a-Al₂O₃ with OH coverage of 7.2 nm⁻², F atom (bonded to Hf; one of 3 alike) of intact adsorbed HfF4, coverage = 0.90/nm2 | r²SCAN ΔSCF on r²SCAN+rVV10 geometries (remark: its lab check passed, but had no case like this; one small patch, and a learned potential made the glass; the surface is metastable, as it has a lower form; a bond of the surface opens) | core-level F 1s binding energy (from the vacuum level of the adsorbate-free surface, calibrated to one measured line) 689.17 eV
clean monoclinic HfO₂(1̄11) surface, F atom (bonded to 3 Hf of the surface) of reacted WF6 (split into F5W (on Hf and O) and F (on Hf)), coverage = 0.76/nm2 | HSE06 ΔSCF on r²SCAN+rVV10 geometries (remark: its lab check passed, but had no case like this; other products may be lower) | core-level F 1s binding energy (from the vacuum level of the adsorbate-free surface, calibrated to one measured line) 690.53 eV
bare Ru(0001), F atom (in F4W; bonded to W; one of 2 alike) of the adsorbed product of the step WF5* → WF4* + F* (earlier: WF6 dissociates at its bond to F), coverage 0.99 per nm² | r²SCAN ΔSCF on r²SCAN+rVV10 geometries (remark: its lab check passed, but had no case like this; the product may have lower forms) | core-level F 1s binding energy (from the Fermi level, calibrated to one measured line) 684.65 eV
α-cristobalite SiO₂(101) surface with 4.9 Si-CH₃ groups per nm², F atom (bonded to Si of the surface) of reacted XeF2 (split into CH3FXe (with CH3 from the slab, with no bond to the surface) and F (on Si)), coverage = 0.61/nm2 | PBEsol ΔSCF on r²SCAN+rVV10 geometries (remark: its lab check passed, but had no case like this; other products may be lower) | core-level F 1s binding energy (from the vacuum level of the adsorbate-free surface, calibrated to one measured line) 691.58 eV